Task: estimate the r²SCAN+rVV10 result for a surface O atom (bonded to 3 Mg, and to W of the adsorbate; 0.4 Å above the adsorbate-free surface's top heavy atom) beside intact adsorbed WF6 on hydroxylated MgO(111), with 13.1 bridging OH per nm² (coverage 1.09 per nm²) (remark: at best metastable, as a reacted form is lower; a bond of the surface opens).
Answer: shortest bond length O-Mg 2.20 Å, longest bond length O-Mg 2.30 Å and bond length O-W (to the adsorbate) 1.84 Å